DFT results

Within PBE, AgLiP2Se6 (C2) (remark: doubtful: it includes the strain energy of another functional's geometry) is found to have a formation energy of -0.23 eV per atom.

Within RPBE, Y2Se2Te (I-4m2) is found to have a formation energy of -1.52 eV per atom.

Within SevenNet-l3i5 (machine-learned potential), AuIn2Sn2 (C222) is found to have a formation energy of -0.11 eV per atom.

Within PBE, NiPtSi2 (Pmc21) is found to have a formation energy of -0.59 eV per atom.

Within r²SCAN, NbReS2Se2 (P3m1) (remark: doubtful: it includes the strain energy of another functional's geometry) is found to have a formation energy of -0.69 eV per atom.

YNbO4 (P-4m2) was studied in PBE, where its formation energy equals -2.95 eV per atom.

Within PBE, HfN2Ta (P-6m2) is found to have a formation energy of -1.33 eV per atom.

In4Al2P5Sb (Pm) was studied in PBEsol, where its formation energy equals -0.25 eV per atom.

Within PBE, orthorhombic NiSiTi (Pnma) is found to have a formation energy of -0.84 eV per atom.

Within LDA, Hf3N8Si3 (R3) (remark: doubtful: it includes the strain energy of another functional's geometry) is found to have a formation energy of -1.50 eV per atom.

Al2B3InN6 (P3m1) was studied in PET-OMAD-S (machine-learned potential), where its formation energy equals -0.68 eV per atom.

Within MACE-MPA-0 (machine-learned potential), Ni6SbTe2 (I4mm) is found to have a formation energy of -0.18 eV per atom.